## c-diindium trioxide, Te dopant on an O site, charge +1, spin 1/2, about C1 symmetry, nucleus: In with 5 O at 2.08 to 2.28 Å and 1 Te at 3.06 Å, 3.06 Å from the atom with the most spin
DD-PBE0 on HSE06 geometries results
remark: this charge is never the stable one; the isotropic part lacks core polarization
isotropic part of the ¹¹⁵In hyperfine interaction: 554 MHz
¹¹⁵In dipolar hyperfine coupling T (A∥ = A_iso + 2T): 25.3 MHz